Calculated properties

WC predicts that AlTi [#10] has a density of states within about 0.2 eV of the Fermi level of 0.714 states/eV per atom.

PW91 gives Al<sub>6</sub>WZr [#123] a density of states within about 0.2 eV of the Fermi level of 0.365 states/eV per atom.

DFT-PBEsol gives NiRu [#164] a density of states within about 0.2 eV of the Fermi level of 1.447 states/eV per atom and a mean Fermi velocity of 2.753 10⁵ m/s.

DFT-r2SCAN predicts that Ta<sub>2</sub>GeSi<sub>3</sub> [#99] has a density of states within about 0.2 eV of the Fermi level of 0.257 states/eV per atom.

optB88-vdW predicts that TiMoN [I41md] has a density of states within about 0.2 eV of the Fermi level of 0.848 states/eV per atom.

DFT-PBEsol predicts that Cu3Au-type Ir<sub>3</sub>Nb has a density of states within about 0.2 eV of the Fermi level of 0.393 states/eV per atom, a mean Fermi velocity of 6.119 10⁵ m/s, a shear modulus (Hill average) of 223.1 GPa, a Young's modulus (Hill average) of 551.1 GPa, an elastic constant C11 of 571.1 GPa and an elastic constant C12 of 235.3 GPa.

PW91 gives Cu<sub>2</sub>AgNi [#139] (remark: doubtful) a density of states within about 0.2 eV of the Fermi level of 0.434 states/eV per atom.

DFT-PBE predicts that L12 Rh<sub>3</sub>Hf (biaxial ε<sub>∥</sub> = -3.6%, (001) plane) has a density of states within about 0.2 eV of the Fermi level of 0.858 states/eV per atom and a mean Fermi velocity of 4.511 10⁵ m/s.

vdW-DF-cx gives CaF2-type CoSi<sub>2</sub> a density of states within about 0.2 eV of the Fermi level of 0.349 states/eV per atom and a mean Fermi velocity of 7.399 10⁵ m/s.

DFT (LDA) predicts that dhcp Ag (-4.5% biaxial strain in (0001), no Poisson relaxation) has a density of states within about 0.2 eV of the Fermi level of 0.254 states/eV per atom, a mean Fermi velocity of 14.31 10⁵ m/s and a mean in-plane stress, positive in tension of -20.54 GPa.

DFT-PBEsol predicts that Cu3Au-type SnPt<sub>3</sub> (at a pressure of 4 GPa) has a density of states within about 0.2 eV of the Fermi level of 0.292 states/eV per atom, a mean Fermi velocity of 3.176 10⁵ m/s, a Drude plasma energy (mean over directions) of 2.420 eV and a resistivity times mean free path, ρλ (mean over directions) of 29.69 10⁻¹⁶ Ω m².

DFT-r2SCAN predicts that AlTiInP<sub>3</sub> [#156] has a density of states within about 0.2 eV of the Fermi level of 0.322 states/eV per atom, a spin polarisation near the Fermi level of 92.04 % and a largest spin moment on one atom of 0.777 μB.